First-principles data

| crystal | space group | case | method | isomer shift at Ru nuclei with respect to a metallic Ru absorber [mm/s] | Mössbauer quadrupole coupling of ruthenium [mm/s] | electric field gradient Vzz at Ru [×10²¹ V/m²] | asymmetry parameter of the electric field gradient at Ru |
|---|---|---|---|---|---|---|---|
| Ti-Ru-Ir compound TiRuIr6 | P4/mmm | recoil-free γ-ray resonance absorption by ruthenium-99 | r2SCAN meta-GGA | -0.17 | 0.23 | 3.03 | 0.00 |
| barium ruthenium iridium germanide (BaRuIrGe2) | I-4m2 | recoil-free γ-ray resonance absorption by ruthenium-99 | r2SCAN meta-GGA | -0.54 | 0.20 | 2.58 | 0.00 |
| Y-Ru-Hg compound Y3Ru2Hg | P4/mmm | recoil-free γ-ray resonance absorption by ruthenium-99 | r2SCAN meta-GGA | -0.14 | 0.18 | 2.30 | 0.00 |
| ytterbium ruthenium germanide (YbRu2Ge2) | I4/mmm | recoil-free γ-ray resonance absorption by ruthenium-99 | r2SCAN meta-GGA | -0.46 | 0.46 | 5.97 | 0.03 |